Simulation summary

SnGeSi4 (space group P3m1)
functional: r2SCAN+rVV10
remark: doubtful: the gap is so narrow that the bands may be inverted
hole mass (harmonic mean over directions): 0.173 m_e

La2S3Se2TeTl3Y (space group P1, #1)
functional: PBEsol
hole mass (harmonic mean over directions): 0.367 m_e
shear modulus (Hill average): 19.97 GPa
Young's modulus (Hill average): 51.23 GPa
highest zone-centre vibration of the computed cell: 230.2 cm⁻¹
energy of mixing from La3Tl3S3TeSe2 and Y3Tl3S3TeSe2 in the Cm structure: 3.930 meV/atom
Poisson's ratio (Hill average): 0.283

GeO4PbSr2 (space group Pmm2, #25)
functional: PBEsol
remark: doubtful
hole mass (harmonic mean over directions): 2.333 m_e

Al3GaO8Zn2 (space group R-3m, #166)
functional: PBEsol
remark: doubtful
hole mass (harmonic mean over directions): 0.851 m_e

BePb3STe3 (space group R3m, #160)
functional: PBEsol
hole mass (harmonic mean over directions): 0.335 m_e
shear modulus (Hill average): 6.92 GPa
Young's modulus (Hill average): 19.44 GPa
elastic constant C11: 45.25 GPa
elastic constant C12: 26.69 GPa

ScBiSbInO6 (space group R3)
functional: HLE17
hole mass (harmonic mean over directions): 3.330 m_e

CaGeMg (space group F-43m, #216)
functional: HLE17
hole mass (harmonic mean over directions): 1.202 m_e

CuScSe3Zn (space group Cm, #8)
functional: HSE06
remark: doubtful
hole mass (harmonic mean over directions): 0.947 m_e

C2N2SnTe2 (space group P-1, #2)
functional: rVV10
hole mass (harmonic mean over directions): 0.707 m_e
shear modulus (Hill average): 6.68 GPa
Young's modulus (Hill average): 17.62 GPa
Poisson's ratio (Hill average): 0.319

AlIn2LuS4Se2 (space group P1, #1)
functional: r2SCAN
hole mass (harmonic mean over directions): 0.922 m_e
highest zone-centre vibration of the computed cell: 334.7 cm⁻¹
energy of mixing from In2LuAlS6 and In2LuAlSe6 in the R3 structure: 8.714 meV/atom

CdHg2MgS4 (space group P3m1, #156)
functional: r2SCAN
hole mass (harmonic mean over directions): 0.282 m_e

As2S2Se (space group R-3m, #166)
functional: r2SCAN+rVV10+SOC
hole mass (harmonic mean over directions): 0.444 m_e

Cu3NbSe3Te (space group R3m, #160)
functional: mBJ
hole mass (harmonic mean over directions): 0.649 m_e

HfLi2Na2O4 (space group C2/m, #12)
functional: PBEsol
remark: doubtful
hole mass (harmonic mean over directions): 1.345 m_e

AgHgI5Zn (space group P1, #1)
functional: PBEsol
hole mass (harmonic mean over directions): 0.677 m_e
shear modulus (Hill average): 4.39 GPa
Young's modulus (Hill average): 10.53 GPa
highest zone-centre vibration of the computed cell: 204.7 cm⁻¹
energy of mixing from AgHg2I5 and AgZn2I5 in the P1 structure: -0.070 meV/atom
Poisson's ratio (Hill average): 0.199

Ba2MgS3 (space group Immm, #71)
functional: SOGGA11
remark: doubtful
hole mass (harmonic mean over directions): 0.704 m_e